Calculated properties

Q: What does hybrid DFT (HSE06) give for a neutral B interstitial in CrPd14Ga (space group P4/mmm) (32-atom cell) (remark: doubtful)?
A: The net spin magnetisation per cell is 3.317 μB.

Task: estimate the r²SCAN+rVV10 result for Y₃AsS₂(100) surface (space group Immm) (5.9 Å film).
Answer: surface energy σ 1.42 J/m²

Q: What does DFT (r2SCAN) give for LaAu2Ag2 (space group I4/mmm)?
A: The DOS near EF (about ±0.2 eV) is 0.391 states/eV per atom.

Task: estimate the DFT (r2SCAN) result for YZn₂Ge₂(001) surface (space group Cmcm) (7.9 Å film).
Answer: surface energy σ 1.04 J/m²

Q: What does DFT (r2SCAN) give for NpAsS (space group P4/nmm)?
A: The formation enthalpy is -1.62 eV atom⁻¹.

Q: What does DFT (r2SCAN) give for Ti3GaC (space group Cmmm)?
A: The DOS near EF (about ±0.4 eV) is 0.631 states/eV per atom.

Q: What does DFT (r2SCAN) give for ZnCdHg₃STe₄ (space group Cm)?
A: The D_calc is 6.862 g/cm3, the average distance from each atom to its closest neighbor is 2.686 Å, the lattice constant a is 36.75 Å, the lattice constant b is 4.483 Å, the lattice constant c is 7.787 Å and the β angle of the conventional unit cell is 93.88 degrees.

Task: estimate the HSE12s result for neutral copper on the gallium site (CuGa) in Cu₉ZnGa₂ (space group P4/mmm) (48-atom cell).
Answer: DOS near EF (about ±0.4 eV) 0.219 states/eV per atom

Q: What does DFT (r2SCAN) give for NiBi₄(100) surface (space group P4/nbm) (13.0 Å film)?
A: The work function φ is 3.96 eV.

Task: estimate the PBEsol+U result for a rhodium-on-titanium substitution (RhTi) in ilmenite-type ZnTiO₃ (1 in 8).
Answer: net spin magnetisation per cell 1 μB and maximum local spin moment 0.536 μB

Q: What does MACE-MPA-0 (machine-learned potential) give for a palladium-on-germanium substitution (PdGe) in D019 Fe₃Ge (space group P6₃/mmc) (1 in 6)?
A: The energy of substitution is 0.64 eV.

Q: What does DFT (r2SCAN) give for neutral zinc on the yttrium site (ZnY) (14-fold site) in Y₃RhZn₂ (space group P4/mmm) (24-atom cell, from the pure elements)?
A: The defect formation energy is 1.22 eV.